Computed values

Calculations on PtRu2Zr3 in P4/mmm, no. 123 (+3% biaxial strain in the (001) plane) with r²SCAN-L yield an average DOS within approximately ±0.2 eV of the Fermi level of 0.913 states/eV per atom and an average in-plane normal stress (+ tensile, − compressive) of 3.898 GPa.